Formula & Space group & Case & Functional & Remark & Result & lab value \\
\hline
RuCoAl2 & P4/mmm, #123 & at p = 3 GPa & PW91 & - & density of states within about 0.2 eV of the Fermi level 0.514 states/eV per atom; mean Fermi velocity 4.195 10⁵ m/s & - \\
ordered W0.5Mo0.5 & Imma, #74 & uniaxial [010] strain of +2.4% & DFT-PBEsol & - & density of states within about 0.2 eV of the Fermi level 0.540 states/eV per atom; energy relative to the unstrained cell 9.939 meV/atom; uniaxial stress, positive in tension 8.420 GPa & - \\
L12 Ni3Pt & - & - & PW91 & - & density of states within about 0.2 eV of the Fermi level 1.606 states/eV per atom; mean Fermi velocity 2.603 10⁵ m/s; spin polarisation near the Fermi level -61.43 %; largest spin moment on one atom 0.674 μB & - \\
Ag2CuAl & P3m1, #156 & uniaxial [11-20] strain of +0.8% & PBE+D3 & - & density of states within about 0.2 eV of the Fermi level 0.201 states/eV per atom & - \\
MoReS4 & - & sheet, -1.6% biaxial strain in its plane & PW91+SOC & - & density of states within about 0.2 eV of the Fermi level 0.487 states/eV per atom & - \\
Rh2CdSn & Fm-3m, #225 & - & DFT-PBEsol & - & density of states within about 0.2 eV of the Fermi level 0.611 states/eV per atom; mean Fermi velocity 3.794 10⁵ m/s & - \\
Sn3Ge & P-4m2 & -1.6% biaxial strain in the (001) plane & PW91 & - & density of states within about 0.2 eV of the Fermi level 0.090 states/eV per atom; energy relative to the unstrained cell 3.538 meV/atom; mean in-plane stress, positive in tension -1.080 GPa & - \\
CsHgBr3 & Pm-3m & - & DFT-PBEsol & doubtful & density of states within about 0.2 eV of the Fermi level 0.149 states/eV per atom & - \\
tantalum disilicide (TaSi2) & Fddd, #70 & - & DFT-PBEsol & - & density of states within about 0.2 eV of the Fermi level 0.287 states/eV per atom & - \\
YCI & - & free-standing 2D crystal, uniaxial Δa/a0 = +3%, with a the shortest lattice vector & DFT-PBE & - & density of states within about 0.2 eV of the Fermi level 0.288 states/eV per atom; energy relative to the unstrained cell 5.854 meV/atom; uniaxial stress, positive in tension 2.613 N/m & - \\
CrSi2-type tantalum digermanide & - & (0001) biaxial strain, ε = +0.75% & MS2 & - & density of states within about 0.2 eV of the Fermi level 0.376 states/eV per atom & - \\
L12 AuCu3 & - & - & DFT-r2SCAN & - & density of states within about 0.2 eV of the Fermi level 0.277 states/eV per atom; shear modulus (Hill average) 54.78 GPa; Young's modulus (Hill average) 147.8 GPa; elastic constant C11 209.5 GPa; elastic constant C12 140.3 GPa; elastic constant C44 74.60 GPa & C11 = 187 GPa (L1_2, single crystal, 298 K), C12 = 135 GPa (L1_2, single crystal, 298 K), C44 = 66.3 GPa (fcc, single crystal, ordered); AuCu3 (fcc, Fm-3m): Young's modulus = 114.74 GPa (polycrystal) \\